Simulation summary

Compound; System; Functional; Remark; Out-of-plane polar cation-anion offset in cation plane 1 [Å]; Out-of-plane polar cation-anion offset in cation plane 2 [Å]; Out-of-plane polar cation-anion offset in cation plane 3 [Å]; Out-of-plane polar cation-anion offset in cation plane 4 [Å]; Out-of-plane polar cation-anion offset in cation plane 5 [Å]; Out-of-plane polar cation-anion offset in cation plane 6 [Å]
shorted capacitor of wurtzite Al0.67Sc0.33N (0001) on Ti-ended TiN(111) and under W(110); 8 cation planes thick, ordered alloy with zigzag chains of the rarer cation, rock-salt TiN and bcc W strained to fit the film, abrupt single-domain model, polarized toward the top interface, planes counted from the interface that the polarization points away from; r2SCAN+rVV10; "not checked against measurements; the bottom electrode is strained by up to 5.6%"; 0.63; 0.52; 0.53; 0.54; 0.53; 0.53